formula; space group; case; functional; remark; result
monoclinic In₂Al₃PAs₄ (010); Cm; 8.2 Å film; DFT-PBEsol; -; E_vac − E_CBM 4.1 eV
monoclinic CaTlI₃; P2₁/m; sheet, 4 layers; rVV10; -; direction-averaged hole mass m_h (harmonic mean) 1.429 m_e
α-Co; P6₃/mmc; lithium at a substitutional site (Li(Co)), 1 in 36; DFT-r2SCAN; -; "length of lattice vector a 2.467 Å; c 4.021 Å; average bond length at the dopant site (12 nearest neighbors) 2.479 Å; relative variation of the volume per atom 0.154 %"
Na2GeS3; P21/c; As substituting for S (5-fold site), 1 in 12; DFT-PBEsol; doubtful; theoretical maximum gap around the Fermi energy 1.316 eV
tetragonal Zr₃Te₂; I4/mmm; -; DFT (LDA); -; DOS near E_F (about ±0.4 eV) 0.766 states/eV per atom
tetragonal Na₅Co₂S₄Br; I4mm; neutral cobalt vacancy defect (Vac(Co)), 36-atom cell; DFT-PBEsol; doubtful: the moment doesn't fit the electron count, so bands are partly filled on this k-mesh; "total spin magnetic moment of the cell 3.704 Bohr magnetons; maximum local spin moment 2.010 Bohr magnetons"
triclinic NbS₂F₂; P-1; -; r2SCAN+D3(BJ); -; formation enthalpy -2.1 eV per atom
sillimanite (Al₂SiO₅); -; tin incorporated on the silicon sublattice (Sn(Si)), 1 in 4; DFT-HSE06; -; "length of lattice vector a 7.758 Å; cell length b 5.868 Å; c 7.557 Å; average bond length at the dopant site (4 nearest neighbors) 1.901 Å; relative variation of the volume per atom 3.480 %"
Cd5SSeTe3; R3m; (11-20) surface, 6.7 Å film; DFT-r2SCAN; -; ionization potential 5.7 eV
trigonal TiSn₃NbS₁₀; P3m1; neutral tin vacancy defect (Vac(Sn)) (site 1 of 3), 45-atom cell; DFT-r2SCAN; -; DOS near E_F (about ±0.4 eV) 0.419 states/eV per atom
orthorhombic MgTe₂ (010); Pnnm; 14.1 Å film; DFT-HSE06; -; E_vac − E_CBM 3.8 eV
Co2ZnGe; P4/mmm; (110) surface, 8.0 Å film; HISS; doubtful: it includes the strain energy of another functional's geometry; surface energy per unit area 1.5 J m⁻²
tetragonal SrCu₂SiS₄ (100); I-42m; 6.1 Å film; DFT-PBEsol; -; ionization potential 5.0 eV
tetragonal CaPt₂GaSi (100); P4/nmm; 6.2 Å film; DFT-r2SCAN; -; theoretical band gap E_g 0.0 eV
tetragonal LaCoBN (100); P4/nmm; 5.5 Å film; HSEsol+SOC; -; electron work function 3.1 eV
monoclinic Y₄Co₄Ga (010); C2/m; 4.0 Å film; DFT-r2SCAN; -; surface energy per unit area 1.3 J m⁻²
TmBi2O4Cl; P4/mmm; neutral Cl vacancy, 32-atom cell; DFT-HSE06; doubtful: the run may have ended in a false, metastable or unconverged electronic or spin state; "DOS near E_F (about ±0.4 eV) 0.330 states/eV per atom; spin polarization near E_F -94.36 %; total spin magnetic moment of the cell 7.109 Bohr magnetons; maximum local spin moment 1.765 Bohr magnetons"
stannite Cu₂CdGeSe₄; -; ruthenium incorporated on the cadmium sublattice (Ru(Cd)), 1 in 4; DFT-HSE06; doubtful: a missing or small moment may come from starting with too little spin, or none; substitutional energy 2.7 eV
MgInSnBi; -; (110) film, about 7 Å thick (on the ordered crystal's own axes); DFT-r2SCAN; -; electron work function 4.1 eV
fergusonite GdTaO₄; C2/c; bismuth incorporated on the tantalum sublattice (Bi(Ta)), 1 in 4; MS1; doubtful; "total spin magnetic moment of the cell 14 Bohr magnetons; maximum local spin moment 6.820 Bohr magnetons"
Ag5Sn; Cmmm; -; HSE12; -; theoretical band gap E_g 0.0 eV
orthorhombic Ir₄ZnSn₇; Immm; close pair; DFT-HSE06; -; DOS near E_F (about ±0.4 eV) 0.433 states/eV per atom
monoclinic Eu₂CN₂Cl₂ (100); C2/m; 9.4 Å film; DFT-PBEsol; -; E_vac − E_CBM 1.5 eV
monoclinic Pt₄CuSn (010); C2/m; 9.4 Å film; HSE12s; -; DOS near E_F (about ±0.2 eV) 0.407 states/eV per atom
tetragonal SrZnAsF; P4/nmm; -; SevenNet-l3i5 (machine-learned potential); -; formation enthalpy -1.9 eV per atom
BaNiO3; P63mc; P substituting for Ni, 16.7% P; DFT-HSE06; doubtful: the cell may not be fully relaxed; "theoretical maximum gap around the Fermi energy 1.429 eV; maximum local spin moment 0.788 Bohr magnetons"
orthorhombic IrPt₂CuAl₈; C222; neutral platinum vacancy defect (Vac(Pt)) (next to 8 Al and 2 Ir), 36-atom cell, from the pure elements; r2SCAN-L; doubtful: it includes the strain energy of another functional's geometry; defect formation enthalpy ΔH_f 1.7 eV
monoclinic RhPt₈Al₂ (001); C2/m; 5.9 Å film; DFT-PBEsol; -; DOS near E_F (about ±0.2 eV) 0.934 states/eV per atom
rhombohedral SbSe₂; R-3m; sheet, 2 layers; DFT (LDA); -; cleavage energy 0.3 J m⁻²
Ti2VSi3; Amm2; (010) surface, 5.6 Å film; HISS; -; electron work function 4.6 eV
tetragonal La₂CrIr₃P₄; P-4m2; -; DFT-r2SCAN; not the ground state; "length of lattice vector a 4.214 Å; c 9.707 Å"
Ti3InS6; P-3m1; neutral S interstitial, 30-atom cell, from the pure elements; vdW-DF-C09; doubtful: it includes the strain energy of another functional's geometry; defect formation enthalpy ΔH_f -0.5 eV